Calculated properties

optB88-vdW predicts that ordered W0.5Mo0.5SiC2 (space group #156) has a V/N of 11.6 A^3/atom.

HSE06 gives ordered In0.5Al0.5Sb (space group #115) (+1.6% biaxial strain in the (001) plane) a calculated band-gap energy of 1.03 eV.

rev-vdW-DF2 predicts that ZrPtCoAl (space group F-43m) (remark: not the ground state) has a V/N of 15.5 A^3/atom.

PBEsol gives N5Nb2VZr2 (space group #156) (on the lattice of Ta2Nb2VN5) a ρph(300 K) in the ab plane of 19.06 μΩ·cm, a c-axis electron-phonon resistivity at 300 K of 109.9 μΩ·cm, an electron-phonon coupling constant λ of 0.285 and an electronic mean free path ℓ at 300 K of 8.798 nm.

OFR2 predicts that CaY3 (space group #123) has an E_form of 0.08 eV/atom.

r²SCAN gives Ti2Al3 (space group C2/m) a V/N of 16.1 A^3/atom.

BEEF-vdW gives CoFe2Pb (space group #216) a lowest zone-centre optic mode frequency (negative when imaginary) of 146.3 1/cm.

PBEsol predicts that ordered Zr0.25Ti0.75Si (space group #8) (+1% uniaxial strain along [100]) has a lowest zone-centre optic mode frequency (negative when imaginary) of 159.2 1/cm.